DFT results

[DD-PBE0 on HSE06 geometries] c-Si, complex of a Si vacancy and an interstitial Li atom (V_Si–Liᵢ), charge +1, spin 1, about Cs symmetry, nucleus: Si with 4 Si at 2.36 to 2.37 Å, 3.68 Å from the atom with the most spin, mean of 2 alike (remark: the isotropic part lacks core polarization): A_iso(²⁹Si) = -9.98 MHz, anisotropic ²⁹Si hyperfine constant b (A∥ = a + 2b) = -2.44 MHz
[r2SCAN on HSE06 geometries] 4H-SiC (space group P6₃mc), complex of a P atom occupying a Si lattice site and a Si vacancy (P_Si–V_Si), 4H polytype, charge -1, spin 1, on the hexagonal site of Si and the quasi-cubic site of Si, about Cs symmetry, nucleus: Si with 4 C at 1.83 to 1.92 Å, 1.83 Å from the atom with the most spin, mean of 2 alike (remark: the isotropic part lacks core polarization): A_iso(²⁹Si) = 11.9 MHz, anisotropic ²⁹Si hyperfine constant b (A∥ = a + 2b) = -0.81 MHz
[DFT-HSE06] beta-Si₃N₄, complex of a C atom occupying a N lattice site and a P atom occupying a Si lattice site (C_N–P_Si), charge -1, spin 1/2, on the N site with 3 Si at a mean 1.74 Å, about Cs symmetry, nucleus: Si with 4 N at 1.74 to 1.77 Å, 3.02 Å from the atom with the most spin (remark: this charge is never the stable one; the isotropic part lacks core polarization): A_iso(²⁹Si) = -29.9 MHz, anisotropic ²⁹Si hyperfine constant b (A∥ = a + 2b) = -1.31 MHz
[DD-PBE0 on HSE06 geometries] low quartz (SiO₂), complex of a B atom occupying a Si lattice site and a Ge atom occupying a Si lattice site (B_Si–Ge_Si), charge 0, spin 1/2, about C1 symmetry, nucleus: Si with 4 O at 1.61 to 1.62 Å, 4.35 Å from the atom with the most spin (remark: the isotropic part lacks core polarization): A_iso(²⁹Si) = 1.24 MHz, anisotropic ²⁹Si hyperfine constant b (A∥ = a + 2b) = -0.15 MHz
[r2SCAN on HSE06 geometries] Si2N2O (space group Cmc21), O on N's site next to a vacancy of Si, charge 0, spin 1/2, about C1 symmetry, nucleus: Si with 1 O at 1.61 Å and 3 N at 1.69 to 1.79 Å, 2.51 Å from the atom with the most spin (remark: the isotropic part lacks core polarization): A_iso(²⁹Si) = -13.1 MHz, anisotropic ²⁹Si hyperfine constant b (A∥ = a + 2b) = -1.79 MHz